Crystal	Symmetry	Case	Method	Remark	Principal value of A(⁶⁹Ga) closest to zero [MHz]	Gallium-69 hyperfine parameter along the principal axis of second-strongest coupling [MHz]	⁶⁹Ga principal hyperfine coupling constant (largest in magnitude) [MHz]
wurtzite GaN	#186	V_N-Mn_Ga complex, charge 0, spin 5/2, about Cs symmetry, nucleus: Ga with 4 N at 1.92 to 1.96 Å, 3.29 Å from the atom with the most spin, mean of 2 alike	HSE06	the isotropic part lacks core polarization	8.79	9.23	11.0